Simulation summary

- SiO2 on pseudomorphic Si0.75Ge0.25(110) with the in-plane lattice constant of Si, Si dangling bond (backed by three Si, a centre of the Pb family) near the interface, 0.9 Å into the Si0.75Ge0.25 from interface 1, total charge 0, reaction: Si• + HCl → Si-Cl + H: LC-ωPBE + transition-state theory with a kT/h prefactor (remark: one path at one site in one model; the released atom ends up bonded, not free; not checked against measurements) log10 k_f (k_f in s⁻¹, ZPE-corrected) at 125 °C 10.0, log10 k_f (k_f in s⁻¹, ZPE-corrected) at 400 °C 11.4
- unsaturated bond on Si coordinated by three O atoms close to where nitrided SiO2 meets the Si(001) surface, 5.8 Å into the amorphous SiO2 from interface 1, total charge 0, reaction: Si-H → bare Si + H on a nearby anion: r²SCAN + transition-state theory with a kT/h prefactor (remark: one path at one site in one model; the same calculation in HSE06 missed its lab check) log10 k_f (k_f in s⁻¹, ZPE-corrected) at 125 °C -31.8, log10 k_f (k_f in s⁻¹, ZPE-corrected) at 400 °C -13.3, base-10 logarithm of the reverse rate constant (s⁻¹) including zero-point energy at 125 °C 1.8, base-10 logarithm of the reverse rate constant (s⁻¹) including zero-point energy at 400 °C 6.6
- a Si dangling bond (backed by two C and one N) near the interface of nitrided SiO2 on 4H-SiC(11-20), 0.6 Å into the 4H-SiC from interface 2, total charge 0, reaction: Si-H → bare Si + H on a nearby anion: HISS + transition-state theory with a kT/h prefactor (remark: one path at one site in one model; the same calculation in HSE06 missed its lab check) log10 k_f (k_f in s⁻¹, ZPE-corrected) at 125 °C -30.9, log10 k_f (k_f in s⁻¹, ZPE-corrected) at 400 °C -12.8, base-10 logarithm of the reverse rate constant (s⁻¹) including zero-point energy at 125 °C -5.4, base-10 logarithm of the reverse rate constant (s⁻¹) including zero-point energy at 400 °C 2.3
- V_O near the a-SiO2/a-InGaZnO4 interface, model 2, 5.4 Å into the amorphous SiO2 from interface 1, total charge 0, reaction: Si-Si + HCl → Si-Cl + H-Si: r²SCAN + transition-state theory with a kT/h prefactor (remark: one path at one site in one model; may include a change elsewhere in the stack; not checked against measurements) log10 k_f (k_f in s⁻¹, ZPE-corrected) at 125 °C -7.4, log10 k_f (k_f in s⁻¹, ZPE-corrected) at 400 °C 1.1, base-10 logarithm of the reverse rate constant (s⁻¹) including zero-point energy at 125 °C -3.4, base-10 logarithm of the reverse rate constant (s⁻¹) including zero-point energy at 400 °C 3.5
- O vacancy near the interface of a HfO2 and SiO2 bilayer on Si(001), HfO2 outermost, 4.5 Å into the amorphous HfO2 from interface 2, the first interface of SiO2 with HfO2, total charge 0, reaction: the O vacancy + H2 → 2 H on its cations: HSE06 + transition-state theory with a kT/h prefactor (remark: one path at one site in one model; not checked against measurements) log10 k_f (k_f in s⁻¹, ZPE-corrected) at 125 °C 9.7, log10 k_f (k_f in s⁻¹, ZPE-corrected) at 400 °C 11.3, base-10 logarithm of the reverse rate constant (s⁻¹) including zero-point energy at 125 °C -11.6, base-10 logarithm of the reverse rate constant (s⁻¹) including zero-point energy at 400 °C -1.3